{"formula": "(0001) face of beta-Si3N4 carrying 6.0 NH2 sites and 6.0 NH sites per nm²", "case": "band of the C-H stretch of CH3 bonded to N (the lower in wavenumber of 2 such; 2 modes per cell) at the reacting site after the step N-H* + SiMe3(NMe2) → N-SiMe2(NMe2)* + CH4, simulation cell of 1.5 nm²", "xc": "PBEsol", "remark": "the product may have lower forms", "mean length of the stretching bonds [Å]": 1.114}
{"formula": "SiO2(101) (α-cristobalite, 4.9 single silanols/nm²)", "case": "band of the antisymmetric Mo-Cl stretch of Cl bonded to Mo (the higher in wavenumber of 2 such; one mode per cell) at the reacting site before the step O-MoCl4* + H2O + H2O → O-MoCl3(OH)* + HCl + H2O (earlier: MoCl5 binds at O-H and loses Cl as HCl), simulation cell of 1.6 nm²", "xc": "PBEsol", "mean length of the stretching bonds [Å]": 2.236}
{"formula": "clean 2×1-reconstructed Si(001) surface", "case": "band of the As-H stretch of AsH2 bonded to Si (the higher in wavenumber of 2 such; one mode per cell) at the reacting site after the step AsH3(g) → AsH2* + H* (at neighbouring atoms of two dimers in one row (bare Si and bare Ge)), simulation cell of 2.4 nm²", "xc": "PBEsol", "remark": "the product may have lower forms", "mean length of the stretching bonds [Å]": 1.538}